Computed values

Cr2As (P4/nmm), (0 0 1) surface, 18.7-Å-thick slab by LDA (remark: doubtful: it includes the strain energy of another functional's geometry) -> surface energy per unit area 1.30 J m-2
B2 VRu (Pm-3m), Lu substituting for V, 25% Lu by MS0 -> density of states N(E) averaged over approximately EF ± 0.4 eV 0.704 states/eV per atom
In3Ir2Ti3 (P-62m), niobium-on-titanium substitution, site fraction 1/9 by SOGGA -> density of states N(E) averaged over approximately EF ± 0.4 eV 0.551 states/eV per atom
MgLaSn (P4/nmm) by PBEsol -> atomic volume 27.5 Å3/atom
Zn5AgPd4 (P4/mmm), platinum-on-silver substitution, site fraction 1/4 by LDA -> density of states N(E) averaged over approximately EF ± 0.4 eV 0.257 states/eV per atom
Cu2C3S3 (P-1), gallium-on-carbon substitution (site 1 of 3), site fraction 1/12 by HSE06 -> density of states N(E) averaged over approximately EF ± 0.4 eV 0.172 states/eV per atom
CdAuCs2O (P-1), neutral missing cesium atom (3-fold site), vs. pure elements, 30 atoms/cell by optB88-vdW (remark: doubtful: it includes the strain energy of another functional's geometry) -> energy of formation 1.81 eV
GaCu2La2 (P4/mbm), (1 0 1) surface, 5.2-Å-thick slab by SevenNet-l3i5 (machine-learned potential) -> surface energy per unit area 0.64 J m-2
Co5MnTi4 (P4/mmm) by SevenNet-0 (machine-learned potential) -> E_f -0.39 eV atom⁻¹
β-tellurium monoiodide, bismuth-on-tellurium substitution (5-fold site), site fraction 1/12 by LDA (remark: doubtful: it includes the strain energy of another functional's geometry) -> substitutional energy -0.01 eV
CaSn2Se3 (C2/m), Sb substituting for Ca, 1 in 5 by HLE17 -> computed maximum bandgap in the neighbourhood of the Fermi energy 0.780 eV, computed E_gap (HOMO-LUMO) 0.000 eV
Au2Ba8P (C2/m), (1 0 0) surface, 13.2-Å-thick slab by r2SCAN (remark: doubtful: it includes the strain energy of another functional's geometry) -> surface energy per unit area 0.22 J m-2